formula  system  method  remark  result
Si diffusion along the Σ3 (111)[1-10] symmetric tilt grain boundary in fcc Cu  -  r2SCAN  this method missed its lab check  energy difference between substitutional Si and the most stable state of Si there 0.00 eV; ΔE(Si_Cu–V_Cu) vs. the lowest-energy Si configuration there 1.05 eV
Si diffusion along the coherent interface of Rh(111) with Ru(0001)  1:1 surface cells in registry, relative rotation 0°, ruthenium strained by -0.6% and -0.6%  RPBE  the same calculation in r2SCAN missed its lab check; an idealized interface  energy difference between substitutional Si and the most stable state of Si there 0.00 eV; ΔE(Si_Rh–V_Rh) vs. the lowest-energy Si configuration there 1.53 eV